DFT results

Task: estimate the ωB97X-D3(BJ) result for gaseous NiCpH (name: (cyclopentadienyl)hydridonickel).
Answer: min. Ni-C distance (centre to ligand) 2.159 Å, maximum centre-to-ligand Ni–C distance 2.192 Å, Ni(center)–H(ligand) distance 1.542 Å and Cg–Ni–H angle (Cg = Cp ring centroid) 146 °